DFT results

crystal; theory; breakdown voltage [V]
10 µm of hexagonal (2H) carbon with a dopant density of 2×10¹⁵ cm⁻³; PBE bands corrected to HSE06 with PBE electron-phonon scattering, in energy-diffusion and device equations; 2560